Calculated properties

crystal, case, theory, remark, result
free-standing (001) slab of polar orthorhombic (Pca21) HfO2 with 8 cation layers, "polar direction [001], H2O taken up on top and bottom (2 each per 26 Å² cell), faces identified by the polarization of the freshly cut slab", HSE06 on r2SCAN+rVV10 geometries, "not checked against measurements; the film left that phase as it relaxed, and what it became depends on the search", "slab energy in excess of the bulk crystal and free H2O at 0 K, divided by the total area of both surfaces -0.186 J/m²; E_rel w.r.t. monoclinic P21/c bulk and H2O(g) at 0 K 34.5 meV per cation"
"slab model of the tetragonal ZrO2 (100) surface (P42/nmc, free-standing, 6 cation layers)", "indices based on a 3.6 × 3.6 × 5.2 Å unit cell, bare surfaces", one-shot HSE06 on r2SCAN+rVV10 orbitals and geometries, "not checked against measurements; the film left that phase as it relaxed, and what it became depends on the search", slab energy in excess of the bulk crystal divided by the total area of both surfaces 1.129 J/m²; ΔE_tot w.r.t. the bulk P21/c phase 536.1 meV per cation
a free-standing (001) film of 6 cation layers cut from polar orthorhombic (Pca21) Hf0.5Zr0.5O2, "polar axis c, Hf and Zr in alternate planes, at +3% biaxial strain, bare, faces named by its polarization as cut", one-shot HSE06 on r2SCAN+rVV10 orbitals and geometries, "not checked against measurements; the film left that phase as it relaxed, and what it became depends on the search", "slab excess energy over the equally strained bulk, divided by the combined area of both faces 1.222 J/m²; excess energy over the strain-free bulk monoclinic polymorph (P21/c) 502.3 meV per cation"